DFT results

Compound & Space group & System & Method & Solution energy of Pd on the Si site [eV] & Solution energy of Pd on the Si site at saturation [eV] & Volume change per Pd atom substituting for Si [Å^3] \\
\hline
FeB-type TiSi & Pnma & dilute Pd solute & r2SCAN & 0.63 & 1.65 & 6.3 \\